Computed values

Within r²SCAN+rVV10, the band of the bend of OH bonded to Si (mixed with the Si-O stretch of OH bonded to Si; motion of the slab's own bonds; the higher in wavenumber of 2 such; one mode per cell) at the reacting site after the step Mg-O-H* + HfCl4 → Mg-O-HfCl3* + HCl (earlier: MgCp2 binds at O-H and loses Cp as CpH, then H2O replaces the grafted group's Cp with OH, releasing CpH) on hydroxylated α-cristobalite SiO2(101) (single silanols, 4.9 OH/nm²) (1.6 nm² cell) (remark: such values missed their lab check in r2SCAN+rVV10; the product may have lower forms) is found to have a harmonic frequency of 965 cm^-1.
Within hybrid DFT (HSE06), W on Hf's site in HfO2 in Pca21 (charge +1, spin 1/2, about C1 symmetry, nucleus: O with 1 W at 2.06 Å and 3 Hf at 2.16 to 2.30 Å, 2.06 Å from the atom with the most spin) (remark: the electron may be partly the host's own) is found to have a smallest-magnitude principal value of the ¹⁷O hyperfine tensor of 4.89 MHz, an oxygen-17 hyperfine interaction tensor eigenvalue with the middle absolute value of 6.34 MHz, a largest-magnitude principal value of the ¹⁷O hyperfine tensor of -8.94 MHz and a core-polarisation term of the isotropic ¹⁷O HFCC of 2.13 MHz.
*CH3CH2OH → *CH3CHOH + *H on Mo(110) predosed with iodine to 5.3 atoms nm⁻² (1.12 nm² cell) was studied in r²SCAN+rVV10//rev-vdW-DF2 (remark: the same calculation in rev-vdW-DF2 missed its lab check on clean surfaces' barriers; the barrier may be too high, as the path starts above the reactants' lowest state), where its TS energy vs. gas-phase reactant equals 0.18 eV and its ΔE_TS relative to the clean surface (gas-phase reference for both) equals 0.56 eV.
A surface Ti atom (bonded to 8 Si, and to N of the adsorbate; 0.2 Å above the adsorbate-free surface's top heavy atom; one of 2 alike) beside intact adsorbed Hf(NEtMe)4 on bare C54-TiSi2(001) (coverage 0.64 per nm²) was studied in RPBE ΔSCF on r²SCAN+rVV10 geometries (remark: its lab check passed, but had no case like this; the thin slab distorts; the surface is metastable, as it has a lower form; its calibration, in a metal, may not carry over), where its Ti 2p3/2 binding energy (referenced to the Fermi level, calibrated to one measured line) equals 454.17 eV.
Cr substituting for Al in cubic AlAs (net spin 2 μB at charge +1 and 3 μB at charge 0) was studied in DD-r²SCAN (remark: may be a broken-symmetry spin state; such values missed their lab check), where its photon energy of vertical emission on electron capture at charge +1, if radiative equals 1.67 eV, its vertical electron photoionization energy of the defect in charge state 0 equals 2.06 eV, its photon energy of vertical emission on hole capture at charge 0, if radiative equals 0.29 eV and its vertical absorption energy for exciting a valence band electron to the defect at charge +1 equals 0.68 eV.
Within rev-vdW-DF2//r²SCAN+rVV10, the etch step Br2(g) → Br (on 1 O) + Br (on 1 Sn) (Br2 breaking its Br-Br bond) on clean rutile SnO2(110) surface (1.29 nm² cell) (remark: not checked against measurements; sensitive to the slab's thickness) is found to have a reactant adsorption energy (negative if bound) of -1.02 eV and a product energy relative to the separated reactants of -0.97 eV.
Mg substituting for Al neighboring Hf substituting for Al in theta-Al2O3 in C2/m (charge -1, spin 1/2, on the Al site with 6 O at a mean 1.93 Å and the Al site with 6 O at a mean 1.93 Å, about C1 symmetry, nucleus: O with 3 Al at 1.78 to 1.83 Å, 3.18 Å from the atom with the most spin) was studied in r²SCAN on HSE06 geometries (remark: in a test radical the isotropic part was over 25% off the all-electron value), where its isotropic ¹⁷O hyperfine constant A_iso equals -106 MHz and its axial component of the ¹⁷O hyperfine tensor, (A∥ − A_iso)/2 equals -9.86 MHz.
Within r²SCAN+rVV10, the band of the in-plane vibration of H bonded to three Cu (2 modes per cell) at the reacting site after the step EtSH → SEt* + H* (EtSH dissociates at a bond to H) on bare Cu(111) (0.9 nm² cell) (remark: not checked against measurements; the product may have lower forms) is found to have an infrared band strength per cell for out-of-plane polarisation of 0.2 km/mol.